Calculated properties

We ran G0W0 with the Wannier-Mott model (from r²SCAN) on the sodium thallium sulfide NaTlS3 in Cm, no. 8 (remark: with the binding by the Wannier-Mott model) and found that its lowest zero-momentum exciton energy EX (G0W0/BSE) is 2.41 eV.
We ran G0W0 with the Bethe-Salpeter equation (from r²SCAN) on Ag2TeO3 in P21/c and found that its lowest zero-momentum exciton energy EX (G0W0/BSE) is 2.96 eV and its calculated exciton binding energy included in the optical gap is 0.34 eV.
When LiZnP in F-43m is calculated with G0W0 with the Wannier-Mott model (from r²SCAN) (remark: with the binding by the Wannier-Mott model), the lowest zero-momentum exciton energy EX (G0W0/BSE) is 2.71 eV.
We ran G0W0 with the Bethe-Salpeter equation (from r²SCAN) on F1 O3 Se1 Tm1 in P2_1/c, no. 14 (remark: 4f levels left out) and found that its lowest zero-momentum exciton energy EX (G0W0/BSE) is 5.87 eV and its calculated exciton binding energy included in the optical gap is 1.26 eV.
When the yttrium aluminum nitride YAlN2 in Pmc2_1, no. 26 is calculated with G0W0 with the Wannier-Mott model (from r²SCAN) (remark: with the binding by the Wannier-Mott model), the lowest zero-momentum exciton energy EX (G0W0/BSE) is 3.42 eV.
When cristobalite-type BAsO4 in I-4, no. 82 is calculated with G0W0 with the Bethe-Salpeter equation (from r²SCAN), the lowest zero-momentum exciton energy EX (G0W0/BSE) is 7.26 eV and the calculated exciton binding energy included in the optical gap is 1.45 eV.
We ran G0W0 with the Bethe-Salpeter equation (from r²SCAN) on In3GaO6 in R-3 and found that its lowest zero-momentum exciton energy EX (G0W0/BSE) is 3.23 eV and its calculated exciton binding energy included in the optical gap is 0.18 eV.
When La1 O6 Sb1 Sr2 in P2_1/c, no. 14 is calculated with G0W0 with the Bethe-Salpeter equation (from r²SCAN), the lowest zero-momentum exciton energy EX (G0W0/BSE) is 5.64 eV and the calculated exciton binding energy included in the optical gap is 0.79 eV.
When the calcium gold tantalum oxide Ca2AuTaO6 in P2_1/m, no. 11 is calculated with G0W0 with the Bethe-Salpeter equation (from r²SCAN), the lowest zero-momentum exciton energy EX (G0W0/BSE) is 2.20 eV and the calculated exciton binding energy included in the optical gap is 1.02 eV.
We ran G0W0 with the Bethe-Salpeter equation (from r²SCAN) on the strontium tantalum oxide SrTa4O11 in P6_322, no. 182 and found that its lowest zero-momentum exciton energy EX (G0W0/BSE) is 4.98 eV and its calculated exciton binding energy included in the optical gap is 0.61 eV.